Calculated properties

Crystal; Space group; Case; Functional; Remark; Result
4H-SiC; -; P–vacancy defect pair (P_C–Vac_Si), at the hexagonal Si site and the quasi-cubic C site, total magnetic moment 0 μB (charge -1) and 1 μB (charge -2), metastable state of charge -2; DD-r2SCAN + one-dimensional multiphonon theory with HSE06 coupling; "the same atoms are lower as another defect; a lower electronic state was found; such values missed their lab check badly, and real capture can be far faster"; direct nonradiative multiphonon electron capture cross section at T = 300 K, initial charge state -1 2.8e-17 cm²
otherwise H-terminated Si0.5Ge0.5(001)-(2×1); -; reaction Ge2H6(g) → GeH3* + GeH3* (dissociative adsorption) at the two atoms of one dimer (bare Si and bare Si), periodic surface cell, 2.46 nm²; transition-state theory on ωB97M-V//r2SCAN+rVV10; "r2SCAN+rVV10 missed its lab check on barriers; a lower path may exist; one random arrangement of the alloy"; "log10 of the number of barrier crossings per second per free site from the gas at 1 Torr, 400 °C 0.8; log10 of the number of barrier crossings per second per free site from the gas at 1 Torr, 600 °C 1.0; log10 of the number of barrier crossings per second per free site from the gas at 1 Torr, 800 °C 1.2; log10 of the number of barrier crossings per second per free site from the gas at 1 Torr, 1000 °C 1.3; log10(k/s⁻¹) from the adsorbed state at 400 °C 7.5; log10(k/s⁻¹) from the adsorbed state at 600 °C 8.6"
reaction Co(acac)3(g) + 2 Si2Cl6(g) + 3/2 H2(g) → CoSi(s) + 3 SiCl4(g) + 6 C2H4(g) + 3 CO2(g); -; acac: acetylacetonate; ωB97M-V with measured sublimation enthalpies and rev-vdW-DF2's formation energy of the solid; this method missed its lab check; ΔH_rxn(298 K) 1.41 eV
α-quartz SiO2; #154; vacancy–vacancy defect pair (Vac_O–Vac_Si), net spin moment: 1 μB for charge +1, 0 μB for charge 0; DD-r2SCAN; "one charge is never the lowest (negative U); such values missed their lab check"; "Eem for electron capture at q = +1 (vertical, if radiative) 5.46 eV; vertical photoionisation energy for electron release from charge state 0 9.81 eV; vertical transition energy for radiative hole capture, initial charge state 0 0.77 eV; optical ionization energy (vertical) for hole detrapping from charge +1 5.12 eV"
pristine Ru(0001); -; "reaction [C3H7O]* + HfCl4 → Cl* + [C3H7O]HfCl3* at a full inhibitor layer of isopropanol (bound by iPrOH → C3H7O* + ½ H2; 3.8 per nm²), less one molecule per cell,, in-plane cell area 1.57 nm², pressure of the gas 10 Pa"; transition-state theory on rev-vdW-DF2//r2SCAN+rVV10; "not checked against measurements; a higher saddle may lie on the way; an unconfirmed saddle; the product can fall back, so it assumes a further step that takes 1 s; the separated products may be too high; with estimated vibrations"; "base-10 logarithm of the per-site net rate in s⁻¹ at 150 °C, assuming no competing reactions -2.3; base-10 logarithm of the per-site net rate in s⁻¹ at 250 °C, assuming no competing reactions -1.9; base-10 logarithm of the per-site net rate in s⁻¹ at 350 °C, assuming no competing reactions -1.6"
wurtzite GaN; P63mc; N on Ga's site, charge -1, spin 1/2, about Cs symmetry, nucleus: N with 3 Ga at 1.85 to 1.86 Å, 2.65 Å from the atom with the most spin; r2SCAN on HSE06 geometries; in a test radical the isotropic part was over 25% off the all-electron value; "a_iso(¹⁴N) 15.8 MHz; ¹⁴N dipolar HFCC A_dip (A∥ = A_iso + 2A_dip) 3.32 MHz"
pseudomorphic Cu on monolayer h-BN; -; 1 monolayer; r2SCAN+rVV10; -; "work function, φ 4.81 eV; d_min(first layer–N_sub) 3.19 Å; Bader atomic charge averaged over the first layer 0.00 e; layer-resolved Hirshfeld spin moment per atom of the top layer, absolute value 0.00 μB; εd − EF (top layer) -1.97 eV"
orthorhombic Sr10Al4Si6O; #71; structure optimized with r2SCAN, axes chosen so that c > b > a; LAK + Boltzmann transport with a constant mean free path; not checked against measurements; "[ρ(B) − ρ(0)]/ρ(0) (orbital, B ⊥ J, mean of three axes, Bλ = 100 T nm) 1.7 %; [ρ(B) − ρ(0)]/ρ(0) (orbital, B ⊥ J, mean of three axes, Bλ = 1000 T nm) 92 %; orbital Δρ∥/ρ0 averaged over three axes at Bℓ = 100 T·nm 1.0 %; orbital Δρ∥/ρ0 averaged over three axes at Bℓ = 1000 T·nm 42 %"
a regular Si-O bond near the interface of amorphous SiO2 on amorphous InGaZnO4 (model 2); -; 0.8 Å into the amorphous SiO2 from interface 2, total charge 0, reaction: Si-O + H2O → Si-OH + H-O; RPBE; "one path at one site in one model; an end point may not be fully relaxed; more than one step, with one saddle converged; no saddle lies above both ends; not checked against measurements"; Ea,fwd 0.80 eV
the reaction NbH3Cp2* → NbH2Cp2* + H* on Si-terminated NbSi2(10-12) precovered with 4.9 I per nm²; -; 2.05 nm² cell; RPBE//rev-vdW-DF2; "the barrier may be far too high, as the path may not begin at the reactant's lowest pose; the layer rearranges into a higher form than its reference, and a lower one may exist"; "Ea,app (from the gas-phase reactant) 3.18 eV; ETS(covered) − ETS(clean), both relative to the gas phase 2.56 eV"
V_O with 2 added F near the a-Al2O3/a-InGaZnO4 interface; -; 1.4 Å from interface 2 on the amorphous Al2O3 side; HSE06; "one site in one model; not checked against measurements"; energy released on binding 2 free F atoms at constant charge 0 11.35 eV
lanthanum-doped Al0.67Sc0.33N, hexagonal BN-like polymorph with planarity enforced, 12.5% cation-site doping; -; zero external stress, random alloy modelled by one Al26Sc16La6N48 SQS; r2SCAN+rVV10; -; "average effective coordination number of N 4.1; d_mean(N), bond length 2.043 Å"
aminated m-HfO2(001) (3.8 μ-NH2 nm⁻², 3.8 μ-OH nm⁻²); -; "Hf atom (in Cl3Hf; bonded to 3 Cl, and to N and 2 O of the surface) of the adsorbed product of the step N-H* + HfCl4 → N-HfCl3* + HCl, coverage 0.95 × 10¹⁴ cm⁻²"; r2SCAN+rVV10; "the surface is metastable, as it has a lower form; the product may have lower forms"; "shortest Hf–Cl bond 2.35 Å; Hf-Cl bond length (max) 2.51 Å; length of the Hf-N bond to the substrate 2.06 Å; length of the shortest bond from hafnium to surface oxygen 2.10 Å; maximum Hf–O bond distance to the substrate 2.35 Å; height relative to the topmost heavy atom of the surface before adsorption 1.1 Å"
atomic H adsorbed on Si(100)-(2×1), with one H on each dimer atom; -; coverage of 0.85 × 10¹⁴ cm⁻²; RPBE-D3//r2SCAN+rVV10; "not checked against measurements; a bond of the surface opens"; "E_slab+ads − E_slab − E_ads,free -1.30 eV; adsorption energy per half H2 molecule consumed, free H2 as reference 0.99 eV"
reduced-density amorphous InGaZnO4 (ρ = 4.75 g cm⁻³); -; "O atom (bonded to 4 Zn; 3.62 Å from the defect) at an O vacancy (charge +2; the missing O was bonded to 1 In and 2 Ga; nearest metals In at 2.5 Å, Ga at 2.6 Å, Ga at 2.8 Å, Zn at 3.3 Å and Zn at 3.3 Å)"; HSE06 on r2SCAN geometries; "such values missed their lab check; a learned potential made the glass"; ¹⁷O QCC (C_Q) 2.89 MHz
periodic (100) heterostructure of rutile-structured TiO2 and GeO2; -; alternating 1 and 1 cation planes, zero stress; PBEsol; not checked against measurements; relative energy vs. 0.5 rutile TiO2 + 0.5 rutile GeO2 9.0 meV per formula unit
CaNiN; P42/mmc; r2SCAN structure; HSE06; -; "a-axis ρ₀λ figure of merit in the constant-mean-free-path approximation 9.24 ×10⁻¹⁶ Ω m²; product of bulk resistivity and electron mean free path for current along c, with constant mean free path 544 ×10⁻¹⁶ Ω m²; ρλ product (constant mean free path, from the direction-averaged conductivity) 13.7 ×10⁻¹⁶ Ω m²"
diamond (C); -; W at an interstitial site (W_i), defect conc. 1E20/cm³, charge 0; PBEsol (partly with r2SCAN force constants) + T-matrix and Boltzmann transport; "the same calculation in r2SCAN missed its lab check; from a small supercell, whose images affect the defect strongly"; phonon thermal conductivity at 300 K including only the defect's force-constant perturbation and not its mass 737 W/(m K)
polar orthorhombic (Pca21) Hf0.5Zr0.5O2 with Ge on 6.25% of the cation sites and Ti on 6.25% of the cation sites; -; stress-free, one quasi-random Hf14Zr14Ge2Ti2O64 cell; r2SCAN+rVV10; not checked against measurements; average high-frequency dielectric constant ε∞ 4.96
Ca2Pd2Ag; Immm; r2SCAN structure, axes a < b < c; r2SCAN + spin-orbit coupling; -; "G/A (ballistic) across (001) 0.346 ×10¹⁵ S/m²; G/A (ballistic) across (100) 0.438 ×10¹⁵ S/m²; G/A (ballistic) across (010) 0.463 ×10¹⁵ S/m²; G/A (ballistic) across (110) 0.459 ×10¹⁵ S/m²; G/A (ballistic) across (101) 0.448 ×10¹⁵ S/m²; G/A (ballistic) across (011) 0.439 ×10¹⁵ S/m²"
wz-GaN with a cation-site In concentration of 8.33%; -; (0001) film, -3% biaxial strain, one Ga44In4N48 SQS; r²SCAN; not checked against measurements; "static dielectric tensor component ε11 = ε22 at constant strain (3 ∥ c) 9.15; static dielectric tensor component ε33 at fixed strain 10.60"
amorphous indium gallium zinc oxide with an atomic ratio of In:Ga:Zn = 2:1:1; -; "O atom (bonded to 4 In; 3.47 Å from the defect) at an O vacancy holding one H (charge +1; as H on metal; the missing O was bonded to 3 In and 1 Zn; nearest metals Zn at 1.9 Å, In at 2.2 Å, In at 2.4 Å, In at 2.6 Å and In at 3.5 Å)"; LAK on r2SCAN geometries; "such values missed their lab check; a learned potential made the glass; the sign means little, as η is near 1"; ¹⁷O QCC (C_Q) 1.75 MHz
tetragonal Sc2Rh5GaB2; #127; DFT-r2SCAN optimised crystal structure; LAK + Boltzmann transport with a constant mean free path; "the same calculation in r2SCAN missed its lab check; so anisotropic that a polycrystal's value can lie far from the mean"; "1/(e·abs(mean RH)) at 295 K 0.484 ×10²² cm⁻³; Hall mobility at 295 K normalized to a 1 nm mean free path 4.33 cm²/(V s)"
MoF5 on Si-terminated Mo3Si(110); -; -; optB88-vdW//rev-vdW-DF2; "the same calculation in rev-vdW-DF2 missed its lab check on binding energies; some starts fell apart, so it may be short-lived"; "ΔG of adsorption at 200 °C and a pressure of 10 Pa, harmonic adsorbate model -1.38 eV; ΔG of adsorption at 300 °C and a pressure of 10 Pa, harmonic adsorbate model -1.07 eV; ΔG of adsorption at 400 °C and a pressure of 10 Pa, harmonic adsorbate model -0.77 eV"